Simulation summary

compound; symmetry; system; functional; remark; result
palladium monosilicide; Pnma, orthorhombic; Si-rich by 0.2 at.%; PBEsol + dilute-defect thermodynamics; "the same calculation in r2SCAN missed its lab check on diffusion in compounds; a lower path may exist"; "effective activation energy at 300 °C of diffusion by the Pd vacancy, formation plus migration (along a) 2.50 eV; effective activation energy at 300 °C of diffusion by the Pd antisite-vacancy pair, formation plus migration (along a) 6.46 eV; effective activation energy at 300 °C of diffusion by the Si antisite-vacancy pair, formation plus migration (along a) 2.18 eV; effective activation energy at 300 °C of diffusion by the divacancy, formation plus migration (along a) 2.62 eV; effective activation energy at 300 °C of diffusion by the Si interstitial, formation plus migration (along a) 2.86 eV"
palladium silicide; P-62m, hexagonal; Pd-rich by 0.2 at.%; RPBE + dilute-defect thermodynamics; "the same calculation in r2SCAN missed its lab check on diffusion in compounds; the crystal distorts easily, so it may depend on the cell"; "effective activation energy at 300 °C of diffusion by the Pd vacancy, formation plus migration (along c) 2.01 eV; effective activation energy at 300 °C of diffusion by the Si vacancy, formation plus migration (along c) 0.36 eV; effective activation energy at 300 °C of diffusion by the Pd interstitial, formation plus migration (along c) 1.34 eV; effective activation energy at 300 °C of diffusion by the Si interstitial, formation plus migration (along c) 1.42 eV"